Calculated properties

[PBEsol+D3(BJ)] Ba2Mg2TeSe3 (space group Pm): electron band mass = 0.55 m_0